Computed values

formula & symmetry & system & theory & remark & result \\
\hline
Pb2HgZn2Se5 & R3m & - & SevenNet-l3i5 (machine-learned potential) & - & E_f -0.46 eV/atom \\
B5Al2Sb7 & I-4m2 & - & HSE & - & calculated band gap 0.44 eV \\
KGdTe₂ & R3̄m, No. 166 & - & PBEsol+U+SOC & - & net magnetic moment μ 1.74 Bohr magnetons per atom \\
ordered CuTlSi₀.₅Ge₀.₅Se₄ & C2, No. 5 & cell parameters taken from Cu₂In₂SiGeSe₈ & GGA-PBEsol & - & hole effective mass (harmonic mean over directions) 0.141 m₀ \\
Hf₃B₂N & P3̄m1, No. 164 & - & PBEsol+D3(BJ)-ATM & - & V/N 12.6 Å³/atom \\
Ti₆In₂N & P3̄m1, No. 164 & at p = 4.5 GPa & r²SCAN & - & relative volume change -3.263 % \\
ordered HgAl₁.₅Ga₀.₅Te₄ & C2, No. 5 & - & PET-OMAD-S (machine-learned potential) & - & E_f -0.32 eV/atom \\
ordered ZnSe₀.₂Te₀.₈ & I4̄m2, No. 119 & - & r²SCAN & - & V/N 27.3 Å³/atom \\
Ti₃Nb₂VGeSi₂ & Amm2, No. 38 & - & GGA-PBEsol & - & V/N 15.3 Å³/atom \\
InSb & P-6m2 & - & mBEEF & - & N(E) within ~0.2 eV of E_F 0.494 states/eV per atom; Fermi velocity averaged over the Fermi surface 11.92 10⁵ m/s \\
ordered Mn₈Sn₀.₅Ge₀.₅ & C2/m, No. 12 & [010] axis strained by +3.6%, remaining dimensions unchanged & PET-OMat-S (machine-learned potential) & - & E_strained − E_unstrained 9.046 meV/atom; uniaxial stress σ (positive in tension) 5.676 GPa \\
Li₂MnTeO₆ & R3, No. 146 & up-up-down magnetic order & PBEsol+U & - & highest spin magnetic moment among all atomic sites 2.580 Bohr magnetons; energy relative to the ferromagnetically initialized state 9.073 meV per Mn atom \\
Au₂CuPd₇Sn₂ & Cm, No. 8 & - & r²SCAN & - & V/N 15.9 Å³/atom \\
MgLa₂PbO₆ & R3̄, No. 148 & - & MACE-MPA-0 (machine-learned potential) & - & E_f -2.67 eV/atom \\
AuSnSb & F4̄3m, No. 216 & - & GGA-PBEsol & doubtful & total-energy difference E − E_P4̄3m 1.66 meV/atom \\
La6SbBi5 & C2/m & - & SCAN & - & N(E) within ~0.4 eV of E_F 0.159 states/eV per atom \\